Computed values

PBEsol+SOC run on trigonal Fe₂Pt (P3̄m1), at 20 GPa finished: magnetic moment = 1.93 μB/atom